At the MACE-MPA-0 (machine-learned potential) level, Fe6CoPtNi2 [P4mm, no. 99] shows an elastic constant C44 of 118.1 GPa, a Poisson's ratio (Hill average) of 0.355, a longitudinal speed of sound in a polycrystal of 5.243 km/s, a transverse speed of sound in a polycrystal of 2.487 km/s and an elastic Debye temperature of 361.4 K.